Calculated properties

As measured, ZnTe (zinc blende, F-43m) has a band gap of 2.25 eV.
Q: What does HSE06 give for zinc telluride (ZnTe) [P6₃mc]?
A: The calculated smallest direct gap is 2.243 eV.

Task: estimate the HSE06 result for K₃SH [Pm-3m].
Answer: calculated smallest direct gap 4.059 eV and hole mass (harmonic mean over directions) 1.374 m_e

Q: What does AK13 give for KCuO [I4/mmm]?
A: The calculated smallest direct gap is 2.330 eV.

Task: estimate the DD-r²SCANH result for LiZrRuBi [F-43m] (in the LiZrRuSb lattice).
Answer: calculated smallest direct gap 2.017 eV